Computed values

orthorhombic CrMnSb$_2$O$_8$ (Cmmm, No. 65), sheared by +2.25% between the [010] and [100] axes
functional: HSE06
total magnetic moment per atom: 0.6 μB/atom

orthorhombic Co$_3$Ga (Cmcm, No. 63), lattice parameters set to Co$_3$Si values
functional: HSE06
remark: doubtful: it relaxed to a cell whose proportions differ from the given one's by over 8%
total magnetic moment per atom: 1.3 μB/atom

monoclinic LiCrS$_2$ (C2/m, No. 12), at a pressure of 3 GPa
functional: AM05
total magnetic moment per atom: 0.0 μB/atom

monoclinic Li$_7$Mn$_5$O$_{12}$ (P2/m, No. 10), (100) plane strained biaxially by -3%
functional: r2SCAN
remark: doubtful: the run may have ended in a false, metastable or unconverged electronic or spin state
total magnetic moment per atom: 0.7 μB/atom

FeCo5Ge2 (I4/mmm)
functional: MS-PBEl
total magnetic moment per atom: 1.3 μB/atom

Mn2Fe3AlS8 (R-3m)
functional: HISS
total magnetic moment per atom: 0.4 μB/atom

MnF6 (R-3)
functional: PBEsol+SOC
total magnetic moment per atom: 0.1 μB/atom

Fe6Pt5Ni (Immm), +2% biaxial strain in the (100) plane, other dimensions held
functional: PBEsol
total magnetic moment per atom: 1.6 μB/atom

NpH2 (Fm-3m), +0.8% biaxial strain in the (001) plane
functional: TASK
remark: not the ground state
total magnetic moment per atom: 1.5 μB/atom

tetragonal Ta$_4$CoW$_5$ (P4/mmm, No. 123), lattice parameters set to Ta$_4$NbW$_5$ values
functional: PBEsol
total magnetic moment per atom: 0.2 μB/atom

SmCo3B2 (P6/mmm)
functional: OFR2
total magnetic moment per atom: 1.0 μB/atom
measured: saturation moment per atom 0.0297 μB

NbCo2 (C2/m)
functional: r2SCAN
remark: doubtful: it relaxed to a cell whose proportions differ from the given one's by over 8%
total magnetic moment per atom: 0.6 μB/atom

trigonal NbVS$_2$Se$_2$ (P$\bar{3}$m1, No. 164), AFM stacking of FM (0001) layers
functional: optB86b-vdW
total magnetic moment per atom: 0.0 μB/atom

monoclinic Li$_2$GaMnSe$_4$ (P2/m, No. 10), AFM stacking of FM (100) layers
functional: N12
total magnetic moment per atom: 0.0 μB/atom

hexagonal MnWN$_2$ (P6$_3$/mmc, No. 194)
functional: LDA
total magnetic moment per atom: 0.5 μB/atom

BaCaRuInO6 (F-43m)
functional: MVS
remark: not the ground state
total magnetic moment per atom: 0.3 μB/atom

cubic MnCo$_2$Pb (Fm$\bar{3}$m, No. 225), ε_[001] = +1.5%, uniaxial
functional: PBEsol
total magnetic moment per atom: 1.3 μB/atom

V2Cr2Al5 (Immm), +1% biaxial strain in the (001) plane
functional: r2SCAN
total magnetic moment per atom: 0.2 μB/atom

monoclinic MgV$_2$P$_2$O$_{10}$ (C2/m, No. 12), ε_[010] = -1%, uniaxial
functional: PBEsol+SOC
total magnetic moment per atom: 0.1 μB/atom

MnCr6Al6 (Immm)
functional: r2SCAN
remark: doubtful
total magnetic moment per atom: 0.3 μB/atom

tetragonal Co$_8$Cu (I4/mmm, No. 139)
functional: PBEsol
total magnetic moment per atom: 1.4 μB/atom

rhombohedral Co$_3$Al$_3$Si (R$\bar{3}$m, No. 166)
functional: r2SCAN
total magnetic moment per atom: 0.2 μB/atom

tetragonal Sc$_4$MoIr$_3$ (I4/mmm, No. 139)
functional: rev-vdW-DF2
remark: doubtful
total magnetic moment per atom: 0.1 μB/atom

monoclinic NpSi$_2$ (C2/c, No. 15), (001) plane strained biaxially by +3%
functional: PBEsol
total magnetic moment per atom: 0.0 μB/atom

tetragonal Ni$_{12}$Ag$_3$Sn (P4/mmm, No. 123)
functional: optB88-vdW
total magnetic moment per atom: 0.3 μB/atom

tetragonal PtNi$_3$ (I4/mmm, No. 139)
functional: HSE06
total magnetic moment per atom: 0.8 μB/atom
measured: Ni0.75Pt0.25 (alloy): saturation moment per atom 0.44 μB

TiHf2VO8 (C222), +2% biaxial strain in the (100) plane
functional: HSE06
total magnetic moment per atom: 0.1 μB/atom

tetragonal RaCrS$_2$ (P4/nmm, No. 129)
functional: PBEsol
total magnetic moment per atom: 1.0 μB/atom

Ba2FeTaO6 (P4/mmm)
functional: LDA
remark: not the ground state
total magnetic moment per atom: 0.4 μB/atom

tetragonal HfTiZr$_4$In$_4$ (P4/m, No. 83)
functional: rVV10
remark: doubtful: the run may have ended in a false, metastable or unconverged electronic or spin state
total magnetic moment per atom: 0.0 μB/atom

tetragonal CuCo$_4$ (I4/m, No. 87)
functional: PBEsol
total magnetic moment per atom: 1.3 μB/atom

CrMn2Ir (Fm-3m)
functional: rSCAN
remark: doubtful: the run may have ended in a false, metastable or unconverged electronic or spin state
total magnetic moment per atom: 2.8 μB/atom